Compound  Space group  Theory  Remark  Formation energy from the elements [eV per atom]
tetragonal MoN₄Ti₂Zr  P4/mmm, #123  PBE  doubtful: it includes the strain energy of another functional's geometry  -1.3
cubic AlBa₂OsSe₆  Fm3̄m, #225  PBEsol  -  -0.8
AuMnF4  I4/mcm  PBE+U  -  -2.0
rhombohedral C₃Si₃Sn₂Ti₂  R3m, #160  r2SCAN  doubtful: it includes the strain energy of another functional's geometry  0.3
O₆Os₂Rb beta-pyrochlore  -  RPBE  doubtful: it includes the strain energy of another functional's geometry  -1.2
tetragonal Co₂Fe₅PdPt₂  P4/mmm, #123  r2SCAN  doubtful: it includes the strain energy of another functional's geometry  -0.2
Pb5STe4  I4/mmm  PBE  -  -0.4
spinel ZnGa2O4  Fd-3m  PBEsol  -  -1.9
orthorhombic Ba₂O₉SrTi₃  Amm2, #38  rSCAN  doubtful: it includes the strain energy of another functional's geometry  -3.5
tetragonal CdGeLa₂O₆  P4/mmm, #123  MACE-MPA-0 (machine-learned potential)  -  -2.3
PtCoSi2  Pmc21  PBE  -  -0.6
Si5GeP8  Pm  LDA  doubtful: it includes the strain energy of another functional's geometry  0.0